Within r2SCAN+rVV10, C11H10CdN2O5 (P-1) is found to have a bulk modulus of 19 GPa.
Zn5TeSe4 (R3m) was studied in DFT-HSE06, where its calculated least direct gap equals 1.45 eV, its calculated band gap with spin-orbit coupling equals 1.15 eV and its calculated least direct gap with spin-orbit coupling equals 1.15 eV.